Simulation summary

At the r2SCAN+D4 level, a sheet of ordered Sb<sub>2</sub>Se<sub>2.5</sub>S<sub>0.5</sub> (remark: doubtful: it includes the strain energy of another functional's geometry) shows an energy of mixing from Sb2S3 and Sb2Se3 as such sheets of -3.24 meV/atom.
According to r2SCAN+D4, a sheet of S<sub>2</sub>Sb<sub>2</sub>Se (remark: doubtful: it includes the strain energy of another functional's geometry) has an energy of mixing from Sb2S3 and Sb2Se3 as such sheets of 4.443 meV/atom.